Calculated properties

Compound, Case, Method, Remark, Quadrupole interaction constant C_Q of the ⁷¹Ga nucleus [MHz], Quadrupolar asymmetry parameter ηQ
InGaZnO4 in the amorphous phase, "Ga atom (with a share of the trapped electrons; neighbours O at 1.90, 1.92 and 1.94 Å; nearest metal Zn at 2.59 Å; 3.98 Å from the defect) at an O vacancy holding one H (charge -1; as H on metal; the missing O was bonded to 1 In, 2 Ga and 1 Zn; nearest metals Ga at 1.8 Å, Ga at 2.1 Å, In at 2.3 Å, Zn at 2.4 Å and In at 3.7 Å)", HSE06 on r2SCAN geometries, "such values missed their lab check; a learned potential made the glass; metals trap two of the electrons, and in HSE06 such forms are almost never as stable as charge +1", 11.7, 0.45